formula, space group, method, result
hexagonal AsBa2Cu2Sb, P-6m2, r2SCAN+rVV10, sunlight absorbed by an opaque piece 62 %; daylight through a 10 nm film 31 %; width of hyperbolic range 0.00 eV; mean interband ε2 from 800 to 2500 nm 2.2
tetragonal ordered Zr0.5Ti0.5Mn, P4/mmm, r²SCAN, field gradient Vzz (Zr) -6.40 ×10²¹ V/m²; field gradient's asymmetry (Zr) 0.00; quadrupole coupling size (Zr) 27.2 MHz; highest NQR line (Zr) 8.17 MHz; field gradient Vzz (Ti) 1.88 ×10²¹ V/m²; field gradient's asymmetry (Ti) 0.00
triclinic C18H28Cl2F10P2Pd, P-1, r2SCAN+rVV10, volume 10 Å³ per atom
monoclinic CrKO12P4, C2/m, r2SCAN+U, field gradient Vzz (K) 1.13 ×10²¹ V/m²; field gradient's asymmetry (K) 0.89; quadrupole coupling size (K) 1.65 MHz; highest NQR line (K) 0.927 MHz; field gradient Vzz (Cr) -1.63 ×10²¹ V/m²; field gradient's asymmetry (Cr) 0.88
monoclinic Mo2NaO8Ru, C2/m, r2SCAN+U, quadrupole coupling size (Ru) 213 MHz; highest NQR line (Ru) 63.8 MHz; field gradient Vzz (Mo) 4.01 ×10²¹ V/m²; field gradient's asymmetry (Mo) 0.47; quadrupole coupling size (Mo) 2.14 MHz; highest NQR line (Mo) 0.616 MHz
Rb3Pa2UN6, C2/m, r2SCAN shifted to the HSE06 gap, onset of direct absorption at 1 per μm 2.99 eV; calculated onset above band gap 0.22 eV; onset of direct absorption at 10 per μm 4.54 eV; direct absorption at 589 nm 0.00 per μm; efficiency of an ideal solar cell 0.5 μm thick by direct absorption 3.9 %
Al2GeO4, Ama2, r²SCAN, electron mass (along b) 0.98 m_e; electron mass (along a) 0.99 m_e; electron mass (along c) 1.2 m_e
orthorhombic AgBi2Se5Sn, Cmc2_1, HSE06, calculated band gap 0.0 eV
Na2SrAsH, P4/mmm, r²SCAN, electron density of states mass 0.76 m_e; effective density of conduction states at 300 K 1.7e+19 per cm³; distance to the next conduction band 0.00 eV; hole mass 0.47 m_e; hole density of states mass 1.2 m_e; effective density of valence states at 300 K 3.3e+19 per cm³
triclinic AgCaF6, P-1, r²SCAN, elastic constant (C24) 3.1 GPa; elastic constant (C25) 1.9 GPa; elastic constant (C26) -4.0 GPa; elastic constant (C34) -20.1 GPa; elastic constant (C35) -4.3 GPa; elastic constant (C36) 0.0 GPa
C20H14F2N2, P21/c, r2SCAN+rVV10, hole mass (normal to the ab plane) 0.27 m_e; hole mass (along a) 2.6 m_e
rhombohedral AgLi4Np3Se8, R-3m, r²SCAN, magnetisation 0.31 T; spin polarisation at Fermi level 100 %
rhombohedral hafnium diselenide, R-3m, r2SCAN+rVV10, electron density of states mass 1.4 m_e; effective density of conduction states at 300 K 4.1e+19 per cm³; distance to the next conduction band 2.66 eV; hole mass 0.36 m_e; hole density of states mass 0.94 m_e; effective density of valence states at 300 K 2.3e+19 per cm³
trigonal AgBr8Fe2Rb, P-3, r2SCAN+U+rVV10, field gradient Vzz (Rb) 0.008 ×10²¹ V/m²; field gradient's asymmetry (Rb) 0.82; quadrupole coupling size (Rb) 0.026 MHz; highest NQR line (Rb) 0.014 MHz; field gradient Vzz (Ag) -0.88 ×10²¹ V/m²; field gradient's asymmetry (Ag) 0.14
SrCa2Pd2Pt7, R-3m, r²SCAN, absorption of a small sphere in water (400 to 700 nm) 18 μm²/μm³; absorption of a small sphere in water (700 to 1350 nm) 4.1 μm²/μm³
tetragonal AsCoHSc, P4/nmm, r²SCAN, formation energy -0.7 eV per atom